Calculated properties

Mo_4 on clean rutile TiO2(110), adsorbed without reacting with the surface by HSE06+D3(BJ)//r2SCAN+rVV10 (remark: the same calculation in r2SCAN+rVV10 missed its lab check; the program warned about an electronic state; depends on the slab's thickness) => energy of the heaped or upright form less the flat-lying form 0.40 eV
electron-impact ion-pair formation from gas-phase NiO2 giving NiO⁺ and O⁻ by B2GP-PLYP-D3(BJ)//ωB97X-D3(BJ) (remark: not checked against measurements; a ground state's spin is unsure) => 0 K thermochemical limit for the reaction 10.22 eV
gas-phase reaction Si(NMe2)4 + NH3 → Si(NH2)(NMe2)3 + HNMe2 by PBE0-D3(BJ) => absolute wavenumber of the transition state's imaginary normal mode 949 cm⁻¹, interatomic distance between nitrogen and hydrogen in the transition state, for the bond that breaks 1.349 Å, interatomic distance between silicon and nitrogen in the transition state, for the bond that breaks 1.934 Å, N-H distance of the forming bond at the TS 1.202 Å, Si-N distance of the forming bond at the TS 2.032 Å
amorphous SiO2 with 4.1 OH/nm², reaction O-H* + InMe3 → O-InMe2* + CH4 (InMe3 = trimethylindium), supercell area 1.45 nm², p_gas = 10 Pa by transition-state theory on optB88-vdW//r2SCAN+rVV10 (remark: r2SCAN+rVV10 missed its lab check on sticking probabilities; one patch of a glass that a learned potential made; the slab has a lower form) => kB T² d ln k/dT for the reaction from the adsorbed state at 250 °C 0.03 eV, log k (base 10, k in s⁻¹) for the surface reaction from the adsorbed state at 250 °C 12.4, log10 of the back-reaction rate constant in s⁻¹ at 250 °C -3.1, log10 γ (γ = reaction probability per collision) at 250 °C 0.0
N_O defect in amorphous Ga2O3, at an O site with original Ga–O bond lengths of 1.83, 1.90 and 1.93 Å by DD-PBE0 (remark: a learned potential made the glass; not checked against measurements, and a related check on crystals missed; one site in one model) => energy of reaction of ½N2 with the oxygen vacancy of charge 0 to give a filled site of charge -1 (Fermi level at the bottom of the conduction band, negative if energetically favourable) -1.57 eV, energy of reaction of ½N2 with the oxygen vacancy of charge +2 to give a filled site of charge -1 (Fermi level at the bottom of the conduction band, negative if energetically favourable) -4.64 eV
interstitially incorporated K in amorphous Zr2Al2O7, q = +1, mean over supercells by r2SCAN+rVV10 on r2SCAN geometries (remark: not checked against measurements; a learned potential made the glass; a lower path may be missing) => diffusion barrier for 10 Å of travel starting at the global-minimum site 3.75 eV
Si(100)-(2×1), with one F on each dimer atom, etch step F2(g) → F (on a further Si and a further Si) + F (on the site's neighbour Si), with the surface's Si-Si parted (the first reaction of F2 near the Si-Si dimer bond of (*O)2(*SiF)SiF; O inserted in two of its back bonds), 1.18 nm² cell by r2SCAN+rVV10 (remark: not checked against measurements) => E_ads of the reactant (negative if bound) -0.17 eV, energy of reaction (infinitely separated reactants to product) -6.67 eV
gaseous SnCl3(NEtMe), name: trichloro(ethylmethylamido)tin by ωB97M-V without VV10//ωB97X-D3(BJ) => dipole moment 3.16 D